Computed values

formula & symmetry & case & theory & remark & result \\
\hline
monoclinic hafnia & #14 & defect pair of Si substituting for Hf and a Li interstitial, ground-state structure at each charge state q & DD-r2SCAN & not checked against measurements & lowest principal value of the force dipole tensor at defect charge q = +1, Fermi level at the top of the valence band (positive when it dilates the crystal) -20.6 eV; intermediate principal component of the defect elastic dipole in charge state +1, Fermi energy at the valence-band maximum, positive for a defect that expands the host -4.8 eV; highest principal component of the elastic dipole tensor, P$_{max}$ (charge state +1, Fermi level at the valence band maximum, positive for expansion of the host) 4.5 eV \\
4H-silicon carbide & #186 & defect pair of P substituting for C and Sc substituting for Si, ground-state structure at each charge state q & DD-r2SCAN & not checked against measurements & P$_{min}$ (q = 0), lowest principal value of the elastic dipole tensor P$_{ij}$ (P > 0 for expansion) 16.7 eV; median of the three elastic dipole tensor eigenvalues for the defect with charge 0 (positive when the crystal tends to expand) 36.5 eV; elastic dipole tensor, max. principal value (q = 0, > 0 for expansion) 36.5 eV \\
α-aluminum oxide & #167 & defect pair of F substituting for O and Hf substituting for Al, ground-state structure at each charge state q & DFT-r2SCAN & the supercell may bias an open shell's anisotropy; not checked against measurements & lowest principal value of the force dipole tensor at defect charge q = -1, Fermi level at the top of the valence band (positive when it dilates the crystal) 13.8 eV; intermediate principal component of the defect elastic dipole in charge state -1, Fermi energy at the valence-band maximum, positive for a defect that expands the host 25.0 eV; highest principal component of the elastic dipole tensor, P$_{max}$ (charge state -1, Fermi level at the valence band maximum, positive for expansion of the host) 34.2 eV \\